| Formula | Space group | Theory | Remark | ΔEf [eV atom⁻¹] |
|---|---|---|---|---|
| ordered SnS0.5Se0.125Te0.375 | C2/m | GGA-PBEsol | doubtful: it includes the strain energy of another functional's geometry | -0.44 |